The (110) facet of ULi2Br6 (space group C2/m) (11.3 Å thick film) was studied in GGA-PBEsol, where its mean distance to the nearest neighbour equals 2.640 Å, its distance between the film's outermost nuclei equals 10.02 Å and its shortest distance between two atoms equals 2.570 Å.

The (101) facet of alpha-tellurium dioxide (8.1 Å thick film) was studied in GGA-PBEsol, where its mean distance to the nearest neighbour equals 1.906 Å, its distance between the film's outermost nuclei equals 6.875 Å and its shortest distance between two atoms equals 1.865 Å.

The (100) facet of Ru4CaGe6 (space group I-42m) (9.7 Å thick film) was studied in GGA-PBEsol, where its mean distance to the nearest neighbour equals 2.486 Å, its distance between the film's outermost nuclei equals 9.052 Å and its shortest distance between two atoms equals 2.372 Å.

The (001) facet of Zr4YN4 (space group I4/m) (6.8 Å thick film) was studied in r²SCAN, where its mean distance to the nearest neighbour equals 2.222 Å, its distance between the film's outermost nuclei equals 5.007 Å and its shortest distance between two atoms equals 2.148 Å.

The (001) facet of CdRb2F4 (space group I4/mmm) (6.9 Å thick film) was studied in HSE, where its mean distance to the nearest neighbour equals 2.438 Å, its distance between the film's outermost nuclei equals 4.393 Å and its shortest distance between two atoms equals 2.197 Å.

The (11-20) facet of La2AsTe (space group R-3m) (11.0 Å thick film) was studied in r²SCAN, where its mean distance to the nearest neighbour equals 3.044 Å, its distance between the film's outermost nuclei equals 9.131 Å and its shortest distance between two atoms equals 2.926 Å.

The (100) facet of InAuPd4 (space group C2/m) (16.8 Å thick film) was studied in r²SCAN, where its mean distance to the nearest neighbour equals 2.772 Å, its distance between the film's outermost nuclei equals 15.31 Å and its shortest distance between two atoms equals 2.723 Å.

Within r²SCAN, the (110) surface of VCu3O6 (space group Cmc21) (13.2 Å film) is found to have a mean distance to the nearest neighbour of 1.786 Å, a distance between the film's outermost nuclei of 12.17 Å and a shortest distance between two atoms of 1.662 Å.

Within r²SCAN, the (0001) facet of Sr7Ba2 (space group P-3m1) (12.3 Å thick film) is found to have a mean distance to the nearest neighbour of 4.073 Å, a distance between the film's outermost nuclei of 11.04 Å and a shortest distance between two atoms of 4.032 Å.

A film, in (100) orientation, of Mo2WTa3 (thickness t ≈ 9 Å (ordered-cell indices), Cr substitution at the outermost Mo sites) was studied in GGA-PBEsol, where its mean distance to the nearest neighbour equals 2.639 Å, its height between the outermost atoms equals 6.858 Å and its distance from a replaced site to the nearest atom of the rest of the film equals 2.511 Å.

The (110) facet of CuRh4 (space group I4/m) (4.2 Å thick film) was studied in r²SCAN, where its mean distance to the nearest neighbour equals 2.536 Å, its distance between the film's outermost nuclei equals 3.002 Å and its shortest distance between two atoms equals 2.528 Å.

Within r²SCAN, the (010) surface of CaNiAl (space group Pbcm) (3.7 Å film) is found to have a mean distance to the nearest neighbour of 2.376 Å, a distance between the film's outermost nuclei of 3.178 Å and a shortest distance between two atoms of 2.324 Å.